Calculations on cubic CrAs2 (chromium diarsenide) (Pa-3) with DFT-PBEsol yield an electronic density of states near the Fermi level (within about 0.4 eV) of 0.832 states/eV per atom, a spin polarisation near the Fermi level of 31.20 %, a largest single-site spin moment (m_max) of 2.636 μ_B and a ΔE relative to C2/m of 304.0 meV/atom.

Calculations on SNF3 (Pnma) with rev-vdW-DF2 yield an average electron effective mass of 0.89 m_e.

With PET-OMat-S (machine-learned potential), we obtain for rhombohedral Al4N3P (R3m) a minimum optical phonon frequency ω_min at the Γ point (imaginary modes negative) of 111.7 cm^-1.

With rVV10, we obtain for rhombohedral COSe (R3m) (at the lattice parameters of COS) a computed band gap of 3.36 eV.

Calculations on YbFCl (P4/nmm) with TASK (remark: 4f levels left out) yield a computed smallest direct gap of 7.841 eV.

With DFT-HSE06, we obtain for tetragonal strontium hafnium oxide (I4/mcm) (-1.5% strain applied along the [110] axis) an a of 5.693 angstrom, a lattice parameter c of 8.282 angstrom, a density ρ of 7.773 g/cm^3, a nearest-neighbor distance averaged over all atoms of 2.167 angstrom, a minimum distance from Hf to its nearest neighbors of 2.044 angstrom and a largest Hf–ligand distance in the first coordination shell of 2.073 angstrom. In experiments on unstrained SrHfO3 (perovskite), the density is 7.74 g/cm³ (from unit-cell volume).

With PET-OMat-S (machine-learned potential), we obtain for rhombohedral SrLi2Au2Al2 (R-3m) (remark: without LO-TO splitting) a maximum zone-center phonon frequency (no LO-TO splitting) of 337 cm^-1.

With DFT-PBEsol, we obtain for K2AlF6 (P-3m1) (at 15 GPa) an electronic density of states near the Fermi level (within about 0.2 eV) of 1.201 states/eV per atom.

Calculations on TiRuO3 (R3c) with DFT-r2SCAN yield a V/N of 10.3 Å³/atom.

With SevenNet-0 (machine-learned potential), we obtain for monoclinic MnAu3Al (P21/m) a minimum optical phonon frequency ω_min at the Γ point (imaginary modes negative) of 30.52 cm^-1.

Calculations on ZnY2SiN4 (I-42m) (on the lattice of ZnY2GeN4) with DFT-PBEsol yield an incompressibility of 109 GPa.

With DFT-r2SCAN, we obtain for monoclinic HfTi3Se8 (C2/m) an a of 11.59 angstrom, a lattice constant b of 7.267 angstrom, a lattice parameter c of 6.474 angstrom, a density ρ of 5.812 g/cm^3, a nearest-neighbor distance averaged over all atoms of 2.523 angstrom and a conventional-cell β of 90.10 °.

With DFT-r2SCAN, we obtain for monoclinic Hg3Zn2Se5 (Cm) (+3% strain applied along the [100] axis) a V/N of 26.9 Å³/atom.

With DFT-PBEsol, we obtain for rhombohedral Zr5B4 (R-3m) a formation energy from the elements of -0.39 eV atom⁻¹.

With rSCAN, we obtain for cubic MgCuNiIn (F-43m) a V/N of 14.9 Å³/atom.

Calculations on SrCu3Sn4O12 (Im-3) with vdW-DF2 yield a V/N of 12.5 Å³/atom.

With DFT-PBEsol, we obtain for hexagonal TaZrSe2 (P63/mmc) an incompressibility of 103 GPa.

Calculations on Cs2CaZn2S4 (C2/m) (-1% uniaxial strain along [010]) with DSH+SOC yield a computed smallest direct gap of 4.489 eV.

With HISS, we obtain for cubic TaNbWMo (F-43m) (remark: without LO-TO splitting) a maximum zone-center phonon frequency (no LO-TO splitting) of 249 cm^-1.

With DFT-PBEsol, we obtain for CuW8 (I4/mmm) a formation energy from the elements of 0.19 eV atom⁻¹.

With DFT-PBEsol, we obtain for orthorhombic LaRuIrAsP (C222) an electronic density of states near the Fermi level (within about 0.2 eV) of 0.470 states/eV per atom.

Calculations on cubic Cu7Pb (Fm-3m) with GFN1-xTB (tight binding) (remark: without LO-TO splitting) yield a maximum zone-center phonon frequency (no LO-TO splitting) of 174 cm^-1.

Calculations on monoclinic GeH3BCl5NSi (P21/m) with GLLB-SC yield a computed band gap of 8.14 eV.

Calculations on HfZrNi2Si4 (P4mm) (at 6 GPa) with r2SCAN+SOC yield an electronic density of states near the Fermi level (within about 0.2 eV) of 0.563 states/eV per atom.